HSE06 on r²SCAN geometries gives an O atom (bonded to 1 Ga and 2 Zn; 3.39 Å from the defect) at interstitial H (charge +1; as a hydroxyl; nearest metals Ga at 2.3 Å, Zn at 2.4 Å, Zn at 2.5 Å, Ga at 2.6 Å and Zn at 3.2 Å) in amorphous InGaZnO4 (cooled at 3 K/ps) (remark: such values missed their lab check; a learned potential made the glass) a ¹⁷O QCC (C_Q) of 3.90 MHz.